Calculated properties

When AgCNS (Pnnm) (biaxial ε∥ = -0.75%, (001) plane) is calculated with MACE-MPA-0 (machine-learned potential), the frequency of the lowest Γ-point optical mode (negative values denote imaginary frequencies) is 19.60 1/cm. We ran DFT-PBEsol on Al5P4As (I-4) (at 2 GPa) and found that its frequency of the lowest Γ-point optical mode (negative values denote imaginary frequencies) is 131.3 1/cm, its κl,avg (300 K) is 37.86 W/mK, its κL (⊥ c, 300 K) is 38.02 W/mK, its phonon thermal conductivity along the c-axis at 300 K is 37.52 W/mK and its direction-averaged lattice contribution to the thermal conductivity at 300 K with every element isotopically pure is 37.86 W/mK.